Crystal, Symmetry, Functional, net magnetisation without the 4f contribution [μB per formula unit]
Rb3S8Sm3U, R-3m, r²SCAN+rVV10, 0.00
hexagonal perovskite Ba3ErO9Ru2, -, DFT-r2SCAN, 0.00